[an independent-particle absorption spectrum (r2SCAN+D4, shifted to HSE06's gap)] LaBi2O4I [P4/mmm], gap: HSE06, wavelength: 589, thickness: 500: calculated absorption onset relative to the band gap = 0.47 eV, spread of the absorption onset energy E_onset between polarisations = 0.50 eV, linear absorption coefficient at a wavelength of 589 nm = 0.00 per μm, theoretical maximum solar cell efficiency for a film 500 nm thick = 9.2 %, index of refraction n for 589 nm light = 2.60, double refraction for 589 nm light = 0.220
[an independent-particle absorption spectrum (r2SCAN, shifted to HSE06's gap)] CsAlSiO₄ [P31c], gap: HSE06, wavelength: 589, thickness: 500: calculated absorption onset relative to the band gap = 1.53 eV, spread of the absorption onset energy E_onset between polarisations = 0.05 eV, linear absorption coefficient at a wavelength of 589 nm = 0.00 per μm, theoretical maximum solar cell efficiency for a film 500 nm thick = 0.0 %, index of refraction n for 589 nm light = 1.59, double refraction for 589 nm light = 0.010 [expt.: CsAlSiO4 (phase not stated): refractive index 1.574 (at 589 nm, optically isotropic)]
[an independent-particle absorption spectrum (r2SCAN, shifted to HSE06's gap)] ordered Na₀.₅Li₀.₅MgCl₃ [C2/m], gap: HSE06, wavelength: 589, thickness: 500: calculated absorption onset relative to the band gap = 0.02 eV, index of refraction n for 589 nm light = 1.68, double refraction for 589 nm light = 0.015
[an independent-particle absorption spectrum (r2SCAN, shifted to HSE06's gap)] potassium zinc phosphide (KZnP) [P6̄m2], gap: HSE06, wavelength: 589, thickness: 500: calculated absorption onset relative to the band gap = 0.14 eV, index of refraction n for 589 nm light = 2.97, double refraction for 589 nm light = 1.030